Computed values

Formula; Space group; Theory; c33 [GPa]; c44 [GPa]; Poisson's ratio (Hill); Polycrystalline longitudinal elastic wave velocity vl [km/s]; Shear sound speed (polycrystalline) [km/s]; Debye temperature (elastic) [K]
In2AlP2As; I4/mmm; BEEF-vdW; 134.4; 23.06; 0.299; 4.644; 2.488; 301.6
YCrRh6; P4/mmm; HSE06; 335.4; 134.4; 0.268; 5.934; 3.342; 454.6